## orthorhombic AlSbCl8 (Cmcm)
r²SCAN+D4 results
lattice energy (E_latt): 81.5 kJ/mol

## cubic Li3FeP2 (Pn-3m)
r²SCAN results
net spin moment: 0.00 Bohr magnetons per atom

## BiHgS2Br (C2/m)
r²SCAN results
V/N: 26.3 A^3/atom

## Ba2AuP (P63/mmc)
r²SCAN results
mass per unit volume: 5.62 g/cc
cohesive energy E_c: 3.76 eV per atom

## Li3FeF6 (C2/m)
r²SCAN results
V/N: 10.1 A^3/atom

## cubic TiV6Os (Pm-3)
r²SCAN results
ΔH_f: -0.13 eV per atom

## Th3SiAs2 (P4/nmm)
r²SCAN results
ΔH_f: -1.32 eV per atom

## K2BaAs2 (I4/mmm)
HSE results
calculated bandgap: 0.00 eV